Cd2SnS3 (C2/m), C2/m order; HSE06; orientationally averaged effective hole mass (harmonic average): 0.340 m₀
hexagonal ScF₃ (P6₃/mmc, #194); SCAN; orientationally averaged effective hole mass (harmonic average): 2.194 m₀
trigonal NiMnSe₂O₈ (P3̄m1, #164); r2SCAN (remark: not the ground state; doubtful); orientationally averaged effective hole mass (harmonic average): 3.444 m₀
trigonal GeSi₅ (P3̄m1, #164), +2% uniaxial strain along [0001], other dimensions held; GFN1-xTB (tight binding); orientationally averaged effective hole mass (harmonic average): 0.240 m₀; strain-induced change in total energy: 4.194 meV per atom; uniaxial stress σ (positive in tension): 2.962 GPa
orthorhombic ordered Cs₀.₂₅Rb₀.₇₅Na₀.₅Li₀.₅Te (Fmm2, #42); r2SCAN (remark: doubtful); orientationally averaged effective hole mass (harmonic average): 0.962 m₀
monoclinic Cd₂BaCs₂Se₄ (C2/m, #12); r2SCAN (remark: doubtful); orientationally averaged effective hole mass (harmonic average): 1.119 m₀
orthorhombic Ca₂GeO₄ (Ama2, #40); PBEsol; orientationally averaged effective hole mass (harmonic average): 1.208 m₀
monoclinic ordered BaMg₀.₅Hg₀.₅O₂ (P2/m, #10); LDA+U (remark: doubtful); orientationally averaged effective hole mass (harmonic average): 1.320 m₀
CF₄ phase II; HSE06+D3 (remark: doubtful); orientationally averaged effective hole mass (harmonic average): 9.291 m₀
orthorhombic CaSrGeO₄ (Cmcm, #63); PBEsol (remark: doubtful); orientationally averaged effective hole mass (harmonic average): 1.261 m₀
monoclinic BaSiS₃ (C2/m, #12); r2SCAN; orientationally averaged effective hole mass (harmonic average): 2.180 m₀
CaAl2S4 (I422), +0.8% uniaxial strain along [100]; PBEsol (remark: doubtful); orientationally averaged effective hole mass (harmonic average): 1.099 m₀
CaNiCl6 (R-3); PBEsol (remark: doubtful: two programs disagree under PBEsol); orientationally averaged effective hole mass (harmonic average): 5.632 m₀; isotropic Poisson ratio (VRH): 0.335
trigonal ordered Mo₀.₅W₀.₅S₁.₇₅Te₀.₂₅ (P3m1, #156), +1.6% uniaxial strain along [11-20]; GFN1-xTB (tight binding); orientationally averaged effective hole mass (harmonic average): 0.871 m₀
monoclinic HgAg₂SiSTe₃ (Cm, #8); PBEsol; orientationally averaged effective hole mass (harmonic average): 0.144 m₀
tetragonal TiCaO₃ (I4/mcm, #140), -0.75% uniaxial strain along [001]; SCAN; orientationally averaged effective hole mass (harmonic average): 1.889 m₀; strain-induced change in total energy: 0.820 meV per atom; uniaxial stress σ (positive in tension): -2.696 GPa
SrGaSiH (P3m1), +2.4% biaxial strain in the (10-10) plane, other dimensions held; MS2 (remark: doubtful); orientationally averaged effective hole mass (harmonic average): 0.211 m₀
trigonal PtZrHfS₆ (P3m1, #156); r2SCAN; orientationally averaged effective hole mass (harmonic average): 0.983 m₀
trigonal BiNa₃As₆Se₁₂ (P3̄, #147); r2SCAN; orientationally averaged effective hole mass (harmonic average): 0.651 m₀
cubic TaCsO₃; r2SCAN+SOC; orientationally averaged effective hole mass (harmonic average): 0.608 m₀
monoclinic C₄H₃P₃ (Pc, #7); LDA (remark: doubtful); orientationally averaged effective hole mass (harmonic average): 2.992 m₀
monoclinic VCsCl₆ (C2/m, #12); PBEsol (remark: doubtful); orientationally averaged effective hole mass (harmonic average): 2.039 m₀
hexagonal SrCsCO₃F (P6̄m2, #187), -3% biaxial strain in the (11-20) plane; GLLB-SC (remark: doubtful); orientationally averaged effective hole mass (harmonic average): 2.542 m₀
C12H8AgN5O3 (C2), at 3 GPa; r2SCAN+rVV10; orientationally averaged effective hole mass (harmonic average): 3.809 m₀
21H-SiC (P3m1, #156), +2% biaxial strain in the (0001) plane; r2SCAN+D3(BJ); orientationally averaged effective hole mass (harmonic average): 0.553 m₀; strain-induced change in total energy: 15.47 meV per atom; half-trace of the in-plane stress tensor (compression negative): 11.63 GPa; vs observed: SiC (6H, P63mc): hole mass 1 m_e (p-type, Hall measurements)
trigonal LuLaO₃ (P3m1, #156), +0.75% uniaxial strain along [11-20]; PBEsol; orientationally averaged effective hole mass (harmonic average): 1.149 m₀; strain-induced change in total energy: 0.066 meV per atom; uniaxial stress σ (positive in tension): 0.229 GPa
orthorhombic CI₃F (Pnma, #62), at 3 GPa; r2SCAN+D3(BJ) (remark: doubtful); orientationally averaged effective hole mass (harmonic average): 0.873 m₀
monoclinic C₁₀H₈ (P2₁/c, #14), at 1 GPa; rVV10; orientationally averaged effective hole mass (harmonic average): 2.067 m₀
C3H6N8 (P-1), at 1 GPa; HSE06+D3(BJ) (remark: doubtful); orientationally averaged effective hole mass (harmonic average): 2.936 m₀
Pb2P2O7 (C2/m); PBEsol; orientationally averaged effective hole mass (harmonic average): 0.780 m₀; optical transition energy (median): 7.827 eV
SnBr2 (Pnma), -3% uniaxial strain along [001]; rSCAN (remark: doubtful); orientationally averaged effective hole mass (harmonic average): 0.807 m₀
trigonal Mn₂CaO₈ (P3̄m1, #164); HSE06+D3(BJ) (remark: doubtful); orientationally averaged effective hole mass (harmonic average): 2.641 m₀